- Al adatom layer on the (100) face of iridium, slab area 1.19 × 10⁻¹⁴ cm² per cell: optB88-vdW//rev-vdW-DF2 (remark: not checked against measurements) adsorbate formation energy averaged over the layer, 11.8 nm⁻², taking Al(s) as the zero of energy for Al -1.51 eV, adsorbate formation energy averaged over the layer, 13.4 nm⁻², taking Al(s) as the zero of energy for Al -1.37 eV
- an adlayer of acac on Al/Rh-terminated RhAl(110), 1.77 nm² cell, acac: acetylacetonate: optB88-vdW//rev-vdW-DF2 (remark: not checked against measurements; the surface itself rearranges; at best metastable in rev-vdW-DF2) coverage-dependent average formation energy per adsorbate, θ = 5.1 nm⁻², relative to CH4, H2O and H2 in the gas phase 4.58 eV
- an adlayer of SiCl on Si-terminated PtSi(011) (axes b < a < c), 1.58 nm² cell: r2SCAN+rVV10//rev-vdW-DF2 (remark: not checked against measurements) coverage-dependent average formation energy per adsorbate, θ = 0.6 nm⁻², relative to SiH4, HCl and H2 in the gas phase -1.21 eV, coverage-dependent average formation energy per adsorbate, θ = 2.5 nm⁻², relative to SiH4, HCl and H2 in the gas phase -1.40 eV, coverage-dependent average formation energy per adsorbate, θ = 3.8 nm⁻², relative to SiH4, HCl and H2 in the gas phase -1.36 eV, coverage-dependent average formation energy per adsorbate, θ = 6.3 nm⁻², relative to SiH4, HCl and H2 in the gas phase -1.34 eV, coverage-dependent average formation energy per adsorbate, θ = 8.2 nm⁻², relative to SiH4, HCl and H2 in the gas phase -1.26 eV, coverage-dependent average formation energy per adsorbate, θ = 8.9 nm⁻², relative to SiH4, HCl and H2 in the gas phase -1.19 eV
- adlayer of Cp on Si-terminated TiSi(210) (axes b < c < a), slab area 1.95 × 10⁻¹⁴ cm² per cell: optB88-vdW//rev-vdW-DF2 (remark: not checked against measurements) average formation energy per adsorbed species at 0.5 per square nanometre, relative to CH4 and H2 in the gas phase 4.54 eV, average formation energy per adsorbed species at 1.0 per square nanometre, relative to CH4 and H2 in the gas phase 4.54 eV, average formation energy per adsorbed species at 1.5 per square nanometre, relative to CH4 and H2 in the gas phase 4.56 eV, average formation energy per adsorbed species at 2.1 per square nanometre, relative to CH4 and H2 in the gas phase 4.57 eV, average formation energy per adsorbed species at 2.6 per square nanometre, relative to CH4 and H2 in the gas phase 4.70 eV
- an adlayer of CH3C on Mo(321), 1.11 nm² cell: optB88-vdW//rev-vdW-DF2 (remark: at best metastable in rev-vdW-DF2) average formation energy per adsorbed species at 12.6 per square nanometre, relative to CH4 and H2 in the gas phase 1.93 eV
- SiF adlayer on Si-terminated C54-TiSi2(111), slab area 1.36 × 10⁻¹⁴ cm² per cell: RPBE//rev-vdW-DF2 (remark: not checked against measurements; the surface itself rearranges; lies above a mixture of thinner and denser layers in rev-vdW-DF2) coverage-dependent average formation energy per adsorbate, θ = 2.9 nm⁻², relative to HF, SiH4 and H2 in the gas phase -0.99 eV, coverage-dependent average formation energy per adsorbate, θ = 10.3 nm⁻², relative to HF, SiH4 and H2 in the gas phase -0.84 eV
- SiF overlayer on NiSi(111) with both Ni and Si exposed, slab area 1.16 × 10⁻¹⁴ cm² per cell: r2SCAN+rVV10//rev-vdW-DF2 (remark: not checked against measurements; the surface itself rearranges; at best metastable in rev-vdW-DF2) coverage-dependent average formation energy per adsorbate, θ = 11.2 nm⁻², relative to HF, SiH4 and H2 in the gas phase -1.43 eV
- Al3Ti(110)-Al surface carrying an atomic O adlayer, slab area 1.4 × 10⁻¹⁴ cm² per cell: r2SCAN+rVV10//rev-vdW-DF2 (remark: not checked against measurements; may be too high, as it was run without spin) average formation energy per adsorbate with respect to O2 gas, 0.7 adsorbates/nm² -4.37 eV
- adlayer of ScCp on Sc/Si-terminated ScSi(010) (axes c < a < b), slab area 1.6 × 10⁻¹⁴ cm² per cell: r2SCAN+rVV10//rev-vdW-DF2 (remark: not checked against measurements; may be too high, as it was run without spin) mean formation energy per adsorbate at 2.5 per nm², against Sc(s), CH4(g) and H2(g) 4.45 eV, mean formation energy per adsorbate at 3.1 per nm², against Sc(s), CH4(g) and H2(g) 4.43 eV, mean formation energy per adsorbate at 3.8 per nm², against Sc(s), CH4(g) and H2(g) 4.47 eV
- C adlayer on IrSi(011) with Si termination, indexed with b < a < c, slab area 1.57 × 10⁻¹⁴ cm² per cell: r2SCAN+rVV10//rev-vdW-DF2 (remark: not checked against measurements) average formation energy per adsorbed species at 0.6 per square nanometre, relative to CH4 and H2 in the gas phase 2.96 eV, average formation energy per adsorbed species at 2.5 per square nanometre, relative to CH4 and H2 in the gas phase 2.92 eV
- BH on Ru(10-15), slab area 1.35 × 10⁻¹⁴ cm² per cell: optB88-vdW//rev-vdW-DF2 (remark: the surface itself rearranges) average formation energy per adsorbed species at 20.7 per square nanometre, relative to BH3 and H2 in the gas phase -1.55 eV, average formation energy per adsorbed species at 21.4 per square nanometre, relative to BH3 and H2 in the gas phase -1.51 eV, average formation energy per adsorbed species at 23.6 per square nanometre, relative to BH3 and H2 in the gas phase -1.35 eV
- layer of Al adatoms on the Al/Ru-terminated (110) surface of RuAl, slab area 1.01 × 10⁻¹⁴ cm² per cell: rev-vdW-DF2 (remark: not checked against measurements; at best metastable in rev-vdW-DF2) adsorbate formation energy averaged over the layer, 13.8 nm⁻², taking Al(s) as the zero of energy for Al -0.69 eV
- CH on W(110), slab area 1.14 × 10⁻¹⁴ cm² per cell: r2SCAN+rVV10//rev-vdW-DF2 (remark: at best metastable in rev-vdW-DF2; lies above a mixture of thinner and denser layers in rev-vdW-DF2) average formation energy per adsorbed species at 11.4 per square nanometre, relative to CH4 and H2 in the gas phase 0.67 eV
- atomic carbon on Al-terminated gamma-TiAl(110), slab area 1.37 × 10⁻¹⁴ cm² per cell: RPBE//rev-vdW-DF2 (remark: not checked against measurements; the surface itself rearranges; at best metastable in rev-vdW-DF2; lies above a mixture of thinner and denser layers in rev-vdW-DF2) average formation energy per adsorbed species at 8.8 per square nanometre, relative to CH4 and H2 in the gas phase 1.77 eV
- Si-terminated MnP-type RhSi(011) with an adlayer of CH2CHCH2 (axes b < a < c), slab area 1.58 × 10⁻¹⁴ cm² per cell: rev-vdW-DF2 (remark: not checked against measurements; lies above a mixture of thinner and denser layers in rev-vdW-DF2) average formation energy per adsorbed species at 6.9 per square nanometre, relative to CH4 and H2 in the gas phase 2.98 eV
- an adlayer of C2H5 on Ni(111), 0.85 nm² cell: optB88-vdW//rev-vdW-DF2 (remark: not checked against measurements) average formation energy per adsorbed species at 1.2 per square nanometre, relative to CH4 and H2 in the gas phase 1.11 eV, average formation energy per adsorbed species at 2.4 per square nanometre, relative to CH4 and H2 in the gas phase 1.13 eV, average formation energy per adsorbed species at 3.5 per square nanometre, relative to CH4 and H2 in the gas phase 1.14 eV, average formation energy per adsorbed species at 4.7 per square nanometre, relative to CH4 and H2 in the gas phase 1.16 eV, average formation energy per adsorbed species at 5.9 per square nanometre, relative to CH4 and H2 in the gas phase 1.25 eV, average formation energy per adsorbed species at 7.1 per square nanometre, relative to CH4 and H2 in the gas phase 1.37 eV